Mg4Rh2Ag3 (P-3m1), neutral silver antisite on the rhodium site (Ag_Rh), 36-atom supercell, referenced to the pure elements
functional: r2SCAN+rVV10
remark: doubtful: it includes the strain energy of another functional's geometry
defect formation enthalpy ΔHf: 0.56 eV

MgAg3ZnGa(100) slab (P2_1/m), slab thickness = 7.4 Å
functional: r2SCAN
mean nearest-neighbour distance: 2.769 Å
slab thickness d between the centres of the outermost atoms: 5.987 Å
shortest nearest-neighbor distance: 2.723 Å

SrCaSn, film with its surfaces parallel to the (110) planes, approximately 11 Å thick, with Mg on the outermost Ca sites
functional: LDA
conduction band minimum below the vacuum level: 3.24 eV

tantalum carbosulfide, two-dimensional crystal
functional: PBEsol
near-Fermi-level density of states (DOS, window half-width ≈ 0.4 eV): 0.263 states/eV per atom